First-principles data

Task: estimate the DD-r2SCAN + one-dimensional multiphonon theory with HSE06 coupling result for interstitial platinum in α-GaN (spin state with total moment 0 μB for defect charge +4 and 1 μB for defect charge +3) (remark: one charge is never the lowest (negative U); the carrier changes its orbital on the way; the repulsion is overstated; such values missed their lab check badly, and real capture can be far faster).
Answer: direct nonradiative multiphonon hole capture cross section at T = 300 K, initial charge state +3 2e-24 cm²

Task: estimate the HISS + one-dimensional multiphonon theory with HSE06 coupling result for Sc on Hf's site next to interstitial H in monoclinic HfO2 in P21/c (net spin 1 μB at charge -1 and 0 μB at charge -2) (remark: one charge is never the lowest (negative U); the pair isn't bound at some charges; one vibration describes it poorly; the carrier changes its orbital on the way; the host also self-traps holes; other routes probably dominate; such values missed their lab check badly, and real capture can be far faster).
Answer: direct nonradiative multiphonon hole capture cross section at T = 300 K, initial charge state -2 3e-21 cm²

Q: What does r2SCAN + one-dimensional multiphonon theory with HSE06 coupling give for interstitial platinum in β-Si₃N₄ in P6₃/m, no. 176 (spin state with total moment 1 μB for defect charge -1 and 0 μB for defect charge -2) (remark: one charge is never the lowest (negative U); such values missed their lab check badly, and real capture can be far faster)?
A: The σn(T = 300 K) for direct multiphonon capture of an electron at a defect of charge -1 is 4e-20 cm².

Q: What does r2SCAN + one-dimensional multiphonon theory with HSE06 coupling give for a silicon vacancy in 4H-SiC in P6₃mc, no. 186 (at a hexagonal (h) Si lattice site, total spin moment 2 μB in the 0 charge state and 3 μB in the -1 charge state, a metastable rather than ground state in the 0 charge state) (remark: may be a broken-symmetry spin state; other routes probably dominate; such values missed their lab check badly, and real capture can be far faster)?
A: The direct nonradiative multiphonon hole capture cross section at T = 300 K, initial charge state -1 is 1.4e-16 cm².